First-principles data

| crystal | space group | system | theory | remark | oxygen-17 hyperfine interaction tensor eigenvalue closest to zero [MHz] | principal component of A(¹⁷O) with the second-largest magnitude [MHz] | ¹⁷O principal hyperfine coupling constant (largest in magnitude) [MHz] | A<sub>iso</sub>^core(¹⁷O) [MHz] |
|---|---|---|---|---|---|---|---|---|
| α-quartz SiO2 | P3221 | Mg on Si's site next to interstitial Na, charge 0, spin 1/2, about C1 symmetry, nucleus: O with 1 Si at 1.61 Å, 1 Mg at 1.92 Å and 1 Na at 2.43 Å, 2.34 Å from the atom with the most spin | HSE | - | 17.6 | 18.8 | -190 | 57.9 |
| ZnGaInO<sub>4</sub> | P2/m, no. 10 | Os<sub>Ga</sub>, Ga and Zn ordered in rows, charge 0, spin 3/2, about Cs symmetry, nucleus: O with 2 Zn at 1.96 Å, 1 Ga at 2.00 Å and 1 Os at 2.22 Å, 2.22 Å from the atom with the most spin | HSE | - | -30.8 | -37.5 | -48.6 | 6.19 |
| monoclinic HfO<sub>2</sub> | - | (Ti<sub>Hf</sub>–F<sub>O</sub>) defect complex, charge 0, spin 1/2, on the O site with 3 Hf at a mean 2.08 Å, about C1 symmetry, nucleus: O with 1 Ti at 2.00 Å and 2 Hf at 2.04 to 2.11 Å, 2.0 Å from the atom with the most spin | HSE | - | 2.36 | 5.59 | 5.94 | -0.76 |
| wurtzite ZnO | P63mc | Tc on Zn's site, charge +1, spin 2, about Cs symmetry, nucleus: O with 3 Zn at 2.02 to 2.04 Å and 1 Tc at 2.05 Å, 2.05 Å from the atom with the most spin | HSE | - | -2.49 | -2.88 | 3.80 | 1.96 |
| monoclinic ZrO<sub>2</sub> | P2<sub>1</sub>/c, no. 14 | (Ta<sub>Zr</sub>–Ga<sub>Zr</sub>) defect complex, charge -1, spin 1/2, about C1 symmetry, nucleus: O with 1 Ga at 2.07 Å, 2 Zr at 2.17 to 2.42 Å and 1 Ta at 2.22 Å, 2.22 Å from the atom with the most spin | HSE | - | 2.50 | 4.28 | -6.31 | 1.03 |
| α-quartz GeO<sub>2</sub> | P3<sub>1</sub>21, no. 152 | (N<sub>O</sub>–Al<sub>Ge</sub>) defect complex, charge +1, spin 1/2, about C1 symmetry, nucleus: O with 2 Ge at 1.72 to 1.75 Å, 3.0 Å from the atom with the most spin | HSE | - | -1.29 | -1.42 | -8.83 | 1.84 |
| HfZrO4 | Pc | Cr on Hf's site, polar orthorhombic phase, Hf and Zr in alternate (001) planes, charge +1, spin 1/2, about C1 symmetry, nucleus: O with 1 Cr at 1.61 Å, 1 Hf at 2.61 Å and 1 Zr at 2.70 Å, 1.61 Å from the atom with the most spin | HSE | may be spin-contaminated | -8.03 | 20.5 | 37.9 | -32.2 |
| sapphire (Al<sub>2</sub>O<sub>3</sub>) | - | (Y<sub>Al</sub>–C<sub>O</sub>) defect complex, charge +3, spin 1/2, about C1 symmetry, nucleus: O with 1 C at 1.40 Å and 3 Al at 1.94 to 2.11 Å, 1.4 Å from the atom with the most spin | HSE | - | 3.81 | 5.45 | -43.2 | 11.4 |
| monoclinic Ga<sub>2</sub>O<sub>3</sub> | - | (Ti<sub>Ga</sub>–Si<sub>Ga</sub>) defect complex, charge +1, spin 1/2, on the Ga site with 4 O at a mean 1.84 Å and the Ga site with 6 O at a mean 2.00 Å, about Cs symmetry, nucleus: O with 2 Ga at 1.82 to 1.93 Å and 1 Ti at 2.00 Å, 2.0 Å from the atom with the most spin, mean of 2 alike | HSE | - | 0.61 | 6.73 | 8.23 | -0.28 |
| cubic Y<sub>2</sub>O<sub>3</sub> | - | (Ca<sub>Y</sub>–Al<sub>Y</sub>) defect complex, charge 0, spin 1/2, on the Y site with 6 O at a mean 2.28 Å and the Y site with 6 O at a mean 2.28 Å, about C1 symmetry, nucleus: O with 1 Al at 1.88 Å and 3 Y at 2.40 to 2.59 Å, 2.72 Å from the atom with the most spin | HSE | a lower, rearranged state exists | 2.90 | 3.24 | -46.2 | 14.0 |
| hafnon (HfSiO<sub>4</sub>) | - | (P<sub>Si</sub>–P<sub>Si</sub>) defect complex, charge +1, spin 1/2, about C1 symmetry, nucleus: O with 1 P at 1.68 Å and 2 Hf at 2.13 to 2.15 Å, 1.68 Å from the atom with the most spin | HSE | this charge is never the stable one | -122 | -124 | -204 | 20.2 |
| MgO | Fm-3m, no. 225 | (Ga<sub>Mg</sub>–Ga<sub>Mg</sub>) defect complex, charge +1, spin 1/2, about C2v symmetry, nucleus: O with 1 Ga at 2.04 Å and 5 Mg at 2.11 to 2.19 Å, 4.74 Å from the atom with the most spin, mean of 2 alike | HSE | this charge is never the stable one | -10.0 | -10.1 | -11.5 | 0.10 |
| hexagonal La<sub>2</sub>O<sub>3</sub> | - | Sn<sub>La</sub>, charge 0, spin 1/2, about C3v symmetry, nucleus: O with 1 Sn at 2.09 Å and 3 La at 2.46 to 2.56 Å, 2.09 Å from the atom with the most spin, mean of 3 alike | HSE | this charge is never the stable one | -48.9 | -49.4 | -105 | 15.1 |
| antiferrodistortive TiSrO<sub>3</sub> | - | Ag<sub>Ti</sub>, charge -1, spin 1, about C1 symmetry, nucleus: O with 1 Ti at 1.84 Å, 1 Ag at 2.09 Å and 3 Sr at 2.57 to 2.77 Å, 2.09 Å from the atom with the most spin, mean of 3 alike | HSE | some of the distortion may be the host's own | -27.3 | -27.4 | -64.8 | 10.3 |
| rutile TiO2 | P42/mnm | Y on Ti's site, charge 0, spin 1/2, about C1 symmetry, nucleus: O with 3 Ti at 1.92 to 2.05 Å, 2.75 Å from the atom with the most spin | HSE | - | -0.45 | -0.72 | -14.0 | 3.63 |